AgNbSiS4 (No. 38) by r2SCAN+rVV10 → E_form -0.7 eV/atom
RuPoBr6 (No. 163) by r2SCAN+rVV10 → E_form -0.4 eV/atom
RbKAgO(NO3) (No. 3) by r2SCAN → E_form -0.9 eV/atom
Li4Mn3Sn2O9 (No. 185) by HSE06 → E_form -1.9 eV/atom
Sr2YCoO5 (No. 4) by r2SCAN+U → E_form -2.8 eV/atom
Fe2Sc2Sb2O9 (No. 55) by r2SCAN+U+rVV10 → E_form -2.3 eV/atom
NiTiB6N6F6 (No. 147) by r2SCAN+rVV10 → E_form -2.1 eV/atom
Y2Ge3N4 (No. 139) by r2SCAN → E_form -0.6 eV/atom